Calculated properties

r2SCAN gives a defect pair of vanadium incorporated on the silicon sublattice and magnesium incorporated on the silicon sublattice in 4H-silicon carbide [P63mc, hexagonal] (4H polytype, charge -1, Cs symmetry, atom: the defect's Mg, with 4 C as neighbours) (remark: the structure may be metastable in r2SCAN) a maximum eigenvalue of the atom's 3×3 on-site Hessian block (all other atoms frozen) of 15.4 eV/Å², an intermediate principal value of the onsite force-constant tensor Φii (all other atoms clamped) of 13.4 eV/Å² and an on-site force constant along the softest direction (all other atoms fixed) of 12.2 eV/Å².
r2SCAN predicts that Ga on Al's site next to interstitial N in wurtzite AlN [P63mc] (charge +3, C1 symmetry, atom: the defect's N, with 1 N and 1 Al as neighbours) (remark: the structure may be metastable in r2SCAN) has a maximum eigenvalue of the atom's 3×3 on-site Hessian block (all other atoms frozen) of 115.7 eV/Å², an intermediate principal value of the onsite force-constant tensor Φii (all other atoms clamped) of 4.82 eV/Å² and an on-site force constant along the softest direction (all other atoms fixed) of 4.20 eV/Å².